| formula | space group | case | functional | remark | result |
|---|---|---|---|---|---|
| θ-aluminum(III) oxide | - | vacancy on the Al sublattice complexed with a H interstitial, charge 0, C1 symmetry, local vibrational mode: the only one, mainly a stretch of O-H | r²SCAN | - | mode kinetic energy fraction on the defect H 0.94; fraction of the mode's kinetic energy on one O atom 0.97 Å from the defect H atom 0.06 |
| zincblende SiGe | F-43m, cubic | Ge-site B complexed with Si-site P, an ordered alloy, charge 0, C3v symmetry, local vibrational mode: the 3rd highest of 5, 2-fold degenerate, in a phonon gap | r²SCAN | - | mode kinetic energy fraction on the defect P 0.47; maximum kinetic energy distribution (KED) fraction among the 3 silicon atoms 2.12 Å from the defect's boron 0.06; squared amplitude of the normalized mass-weighted eigenvector on a Si atom 2.12 Å from the defect B, 2nd largest of 3 such values 0.06; fraction of the mode's kinetic energy on a Si atom 2.12 Å from the defect's B atom (3rd largest fraction among 3 such atoms) 0.06 |
| 4H-carborundum | - | Si-site Mg complexed with interstitial C, 4H polytype, charge +1, Cs symmetry, local vibrational mode: the 8th highest of 8, in a phonon gap | r²SCAN | - | kinetic energy fraction of the mode localized on a C neighbor at 2.11 Å from the defect Mg 0.24; mode kinetic energy fraction on the defect C 0.12; mode KE fraction on C at 1.68 Å from the defect C (maximum over 2 such atoms) 0.11; kinetic energy distribution (KED) fraction of the mode for C at 1.68 Å from the defect C (lower-share atom of 2) 0.09; modal kinetic energy fraction (one C at 1.52 Å from the defect C) 0.04; higher of the kinetic energy distribution (KED) fractions for the 2 silicon atoms 2.54 Å from the defect's magnesium 0.04 |
| ZnTe | F-43m | vacancy of Te next to interstitial H, charge +1, C2v symmetry, local vibrational mode: the 3rd highest of 4 found about its light atoms, a bend or wag of H across its bonds to Zn and Zn | r²SCAN | - | mode kinetic energy fraction on the defect H 0.99; angle of the mode eigenvector to a ⟨110⟩ axis at the defect's hydrogen atom 0 degrees |
| 2H-tungsten(IV) selenide | P63/mmc, hexagonal | W-site Re complexed with a H interstitial, 2H polytype, at the measured lattice, charge 0, C2v symmetry, local vibrational mode: the highest of 3, an asymmetric W-H-W stretch | r²SCAN | - | mode kinetic energy fraction on the defect H 0.99; polar angle θ of the displacement relative to c (defect H) 90 degrees |
| HfZrO4 (hafnium zirconate) | Pc, monoclinic | O-site C complexed with O-site C, polar orthorhombic phase, Hf and Zr in alternate (001) planes, charge +4, at a 4-fold site of O, C1 symmetry, local vibrational mode: the highest of 4, shared by the defect's C and C | r²SCAN | the structure may be metastable in r2SCAN | fraction of the mode's kinetic energy on the other of the two defect C atoms 0.58; fraction of the mode's kinetic energy on one of the two C atoms of the defect 0.41 |
| wurtzite gallium mononitride | P63mc, hexagonal | Ga-site Be complexed with a Be interstitial, charge +1, Cs symmetry, local vibrational mode: the 8th highest of 10, in a phonon gap | r²SCAN | - | fraction of the mode's kinetic energy on one N atom 1.68 Å from the defect Be atom 0.26; KE(N)/KE(mode) for N at 1.77 Å from defect Be (higher ratio of 2 such atoms) 0.19; fraction of the mode's kinetic energy on an N atom 1.77 Å from the defect's Be (smaller fraction of 2 such atoms) 0.18; fraction of the mode's kinetic energy on the defect Be atom that is farther from its nearest N 0.07; kinetic energy fraction of the mode localized on a Ga neighbor at 2.31 Å from the defect Be 0.07; mode kinetic energy fraction on the defect Be with the shorter nearest-neighbor Be–N distance 0.06 |
| ferroelectric orthorhombic hafnium(IV) oxide | - | Hf-site Si complexed with Hf-site Si, charge -2, C1 symmetry, local vibrational mode: the 5th highest of 7 | r²SCAN | may lie within the host's longitudinal optical band | kinetic energy distribution (KED) fraction for one oxygen atom in the vicinity of the defect 0.32; fraction of the mode's kinetic energy on one O atom 1.69 Å from the defect Si atom 0.12; fraction of the mode's kinetic energy on one O atom 1.67 Å from the defect Si atom 0.08; fraction of the mode's kinetic energy on the defect Si atom that is farther from its nearest O 0.07; mode kinetic energy fraction on the defect Si with the shorter nearest-neighbor Si–O distance 0.06; fraction of the mode's kinetic energy on one O atom 1.68 Å from the defect Si atom 0.05 |
| cubic Y2O3 | Ia-3 | Al on Y's site next to Hf on Y's site, charge +1, C1 symmetry, local vibrational mode: the 2nd highest of 2 found about its light atoms, mostly of atoms other than the defect's Al | r²SCAN | the structure may be metastable in r2SCAN | fraction of the mode's kinetic energy on one O atom 1.82 Å from the defect Al atom 0.49; fraction of the mode's kinetic energy on one O atom 1.81 Å from the defect Al atom 0.16; mode kinetic energy fraction on the defect Al 0.10; fraction of the mode's kinetic energy on one O atom 1.91 Å from the defect Al atom 0.10 |
| 2H-tungsten(IV) sulfide | P63/mmc, hexagonal | S-site C complexed with a vacancy on the W sublattice, 2H polytype, at the measured lattice, charge 0, C1 symmetry, local vibrational mode: the 2nd highest of 6, mainly a stretch of S-C | r²SCAN | - | mode kinetic energy fraction on the defect C 0.83; fraction of the mode's kinetic energy on one S atom 1.79 Å from the defect C atom 0.14; polar angle θ of the displacement relative to c (defect C) 53 degrees |
| w-aluminium nitride | - | Al-site Ti complexed with a H interstitial, charge -1, Cs symmetry, local vibrational mode: the highest of 3, mainly a stretch of Ti-H | r²SCAN | - | mode kinetic energy fraction on the defect H 0.98; polar angle θ of the displacement relative to c (defect H) 80 degrees |